Formula	Space group	Case	Functional	Mean separation of the defect's aluminum atom from 4 neighbouring oxygen atoms [angstrom]
hexagonal lanthanum oxide	No. 164	zirconium dopant on a lanthanum site neighboring an aluminum dopant on a lanthanum site, defect charge +1, near-Cs geometry, strictly C1	PBEsol at r²SCAN's lattice	1.810